DFT results

compound & functional & remark & ΔE$_{rxn}$ (species adsorbed separately) [eV] \\
\hline
the reaction CHNH* → CNH* + H* on Al/Rh-terminated RhAl(110) & r2SCAN+rVV10//rev-vdW-DF2 & not checked against measurements & 0.07 \\